MnCl2·2H2O (#12) by r²SCAN+U+rVV10 → hole effective mass at 17° from the c axis 1.2 m0, hole effective mass at 17° from the a* axis 2.8 m0
Na5IO4Cl2 (#38) by DFT-r2SCAN → hole effective mass along the b axis 8.0 m0, hole eff. mass (c direction) 19 m0, hole effective mass along a 26 m0
C14H15BrN2O (#2) by r²SCAN+rVV10 → hole effective mass along a direction 10° from [1−10] 13 m0, hole effective mass at 25° from the a* axis 28 m0, hole effective mass at 11° from the c axis 40 m0
Rb2HoPuTe4 (rubidium holmium plutonium telluride) (#10) by r²SCAN+rVV10 → hole effective mass m_h* at 4° from [100] 0.52 m0, hole effective mass along the b axis 2.2 m0, hole effective mass at 4° from the c* axis 6.4 m0
AgYBaSe2S (#63) by r²SCAN+rVV10 → hole effective mass along a 0.39 m0, hole effective mass along the b axis 0.94 m0, hole eff. mass (c direction) 1.3 m0
GdAgS2 (P41212) by DFT-r2SCAN → in-plane (ab) hole effective mass 1.1 m0, hole eff. mass (c direction) 2.7 m0
Li5NpSe5 (C2/m) by DFT-r2SCAN → hole effective mass along the b axis 2.6 m0, m_h* along [10−1] 6.1 m0, hole effective mass at 24° from the c* axis 11 m0
RbMnC2O6 (#2) by r²SCAN+U → hole effective mass along a direction 15° from [110] 6.2 m0, hole effective mass m_h* at 14° from [100] 15 m0
PdS2Cl6 (#2) by r²SCAN+rVV10 → hole effective mass m_h* at 2° from [100] 1.2 m0, effective hole mass along a direction 12 degrees from the crystallographic b axis 16 m0, hole effective mass at 10° from the c* axis 37 m0
Te2S3Cl (P-1) by r²SCAN+rVV10 → hole effective mass m_h* at 5° from the b* axis 0.60 m0, hole effective mass at 22° from the a* axis 1.7 m0, hole effective mass at 19° from the c axis 3.6 m0
KSmS2 (R-3m) by r²SCAN+rVV10 → in-plane (ab) hole effective mass 0.64 m0, hole eff. mass (c direction) 3.4 m0
BiSiTe3 (#162) by r²SCAN+rVV10 → in-plane (ab) hole effective mass 0.91 m0, hole eff. mass (c direction) 0.39 m0
TlNdBr4 (thallium neodymium bromide) (#15) by r²SCAN+rVV10 → hole effective mass along the b axis 0.87 m0, hole effective mass along a direction 9° from [101] 1.3 m0, m_h* along [10−1] 5.0 m0
Tl2Hg3Te4 (thallium mercury telluride) (#15) by r²SCAN+rVV10 → hole effective mass along a direction 5° from [10−1] 0.24 m0, m_h* along [101] 1.0 m0, hole effective mass along the b axis 2.0 m0
AgCu3O2 (silver copper oxide) (#166) by DFT-r2SCAN → in-plane (ab) hole effective mass 0.90 m0, hole eff. mass (c direction) 1.4 m0
C7H12ClCuN5O6 (P-1) by r²SCAN+rVV10 → hole effective mass along a direction 9° from [1−1−1] 22 m0
Na3Tl3PdO8 (sodium thallium palladium oxide) (#166) by DFT-r2SCAN → in-plane (ab) hole effective mass 1.4 m0
Cs2CuF8 (C2/m) by DFT-r2SCAN → hole effective mass along the b axis 22 m0, hole effective mass along a direction 17° from [101] 24 m0
C12H20ClN5 (#2) by r²SCAN+rVV10 → hole effective mass along a direction 9° from [101] 7.6 m0, effective hole mass along a direction 5 degrees from the crystallographic b axis 17 m0, hole effective mass along a direction 14° from [10−1] 25 m0
CsLuCdTe3 (Cmcm) by r²SCAN+rVV10 → hole effective mass along a 0.21 m0, hole eff. mass (c direction) 0.91 m0, hole effective mass along the b axis 2.6 m0
Ba3ZnGe2O8 (P-3m1) by DFT-r2SCAN → in-plane (ab) hole effective mass 4.3 m0, hole eff. mass (c direction) 2.6 m0
MgCdI4 (magnesium cadmium iodide) (#166) by r²SCAN+rVV10 → in-plane (ab) hole effective mass 1.4 m0, hole eff. mass (c direction) 20 m0
C17H12F4O (#2) by r²SCAN+rVV10 → hole effective mass at 16° from the c* axis 0.89 m0, hole effective mass along a direction 20° from [1−10] 6.7 m0, hole effective mass along a direction 25° from [11−1] 34 m0
mercury(II) orthoborate (Hg3(BO3)2) (#167) by r²SCAN+rVV10 → in-plane (ab) hole effective mass 2.7 m0, hole eff. mass (c direction) 6.3 m0
C33H20 (I-4) by r²SCAN+rVV10 → in-plane (ab) hole effective mass 3.5 m0
CuOs2F12 (copper osmium fluoride) (#2) by r²SCAN+rVV10 → hole effective mass along a direction 9° from [011] 11 m0, hole effective mass along a direction 15° from [110] 14 m0, hole effective mass along a direction 21° from [1−11] 25 m0
BaTlIO6 (#163) by DFT-r2SCAN → in-plane (ab) hole effective mass 11 m0, hole eff. mass (c direction) 10 m0
RbNa2ScCl6 (rubidium sodium scandium chloride) (#5) by r²SCAN+rVV10 → hole effective mass along the b axis 4.1 m0, hole effective mass m_h* at 3° from [100] 11 m0
AlGeTe (#166) by r²SCAN+rVV10 → in-plane (ab) hole effective mass 1.1 m0, hole eff. mass (c direction) 0.15 m0
C12H10Br2Se2 (P21) by r²SCAN+rVV10 → hole effective mass along the b axis 1.5 m0, hole effective mass along a 1.6 m0
RbPbSb (P63mc) by r²SCAN+rVV10 → in-plane (ab) hole effective mass 0.44 m0, hole eff. mass (c direction) 0.27 m0
NaNb2O8As (#14) by DFT-r2SCAN → hole effective mass along a 2.8 m0, hole effective mass along the b axis 16 m0